First-principles data

[GGA-PBEsol] I6LiMg2Na (space group Cm, #8): bulk modulus K = 14 GPa
[PET-OMAD-S (machine-learned potential)] B3GaN4 (space group P-43m, #215): bulk modulus K = 307 GPa
[GGA-PBEsol] La2MgNY (space group P4/mmm, #123): bulk modulus K = 53 GPa
[PET-OMAD-S (machine-learned potential)] ZrTiAu (space group Imma): bulk modulus K = 130 GPa
[SevenNet-l3i5 (machine-learned potential)] Ge2PdZr (space group P4/nmm, #129): bulk modulus K = 126 GPa
[MACE-MPA-0 (machine-learned potential)] Al3Ba2GaO8 (space group P1, #1): bulk modulus K = 80 GPa
[GGA-PBEsol] γ-molybdenum monocarbide: bulk modulus K = 373 GPa
[rVV10] In2Br4ICl (space group Cm): bulk modulus K = 17 GPa
[GGA-PBEsol] AlIn5N6 (space group R3, #146): bulk modulus K = 144 GPa
[MACE-MPA-0 (machine-learned potential)] AgCu5 (space group P4/mmm, #123): bulk modulus K = 120 GPa
[PET-OMat-S (machine-learned potential)] IrPdSi2 (space group Pmn21): bulk modulus K = 184 GPa
[PET-MAD-S 1.6 (machine-learned potential)] AlHfPd2 (space group P63/mmc, #194): bulk modulus K = 159 GPa
[GGA-PBEsol] LiRhS2 (space group P-3m1, #164): bulk modulus K = 76 GPa
[PET-OMat-S (machine-learned potential)] Cu2La2Zn (space group Immm, #71): bulk modulus K = 58 GPa
[GGA-PBEsol] Ag2GeMgSe2Te2 (space group C2, #5): bulk modulus K = 47 GPa
[GGA-PBEsol] GeRhSi2Sr (space group I4mm, #107): bulk modulus K = 102 GPa
[GGA-PBEsol] BaAgP (space group P63/mmc): bulk modulus K = 59 GPa
[PET-OMAD-S (machine-learned potential)] Cu2HfNbSi4 (space group P4mm, #99): bulk modulus K = 145 GPa
[PET-OMat-S (machine-learned potential)] AgAu2Sn (space group P4/mmm, #123): bulk modulus K = 89 GPa
[PET-OMat-S (machine-learned potential)] Al5Bi2PSb2 (space group Imm2, #44): bulk modulus K = 49 GPa
[GGA-PBEsol] Ag3Au2 (space group C2/m, #12): bulk modulus K = 140 GPa
[PET-OMat-S (machine-learned potential)] AgGeInSTe3 (space group P1, #1): bulk modulus K = 22 GPa
[PET-OMAD-S (machine-learned potential)] IrRuW2 (space group P4/mmm, #123): bulk modulus K = 323 GPa
[PET-OMAD-S (machine-learned potential)] BaPdZn2 (space group R3m): bulk modulus K = 48 GPa